{"compound": "monoclinic HfO2", "system": "Al–Sn defect pair (Al(Hf)–Sn(Hf)), charge 0, spin 1/2, about C1 symmetry, nucleus: Hf with 7 O at 2.03 to 2.28 Å, 2.28 Å from the atom with the most spin", "method": "DD-PBE0 on HSE06 geometries", "remark": "a lower, rearranged state exists; the isotropic part lacks core polarization", "¹⁷⁷Hf Fermi contact hyperfine interaction [MHz]": -15.3, "dipolar ¹⁷⁷Hf hyperfine coupling constant T (A∥ = a_iso + 2T) [MHz]": -0.78}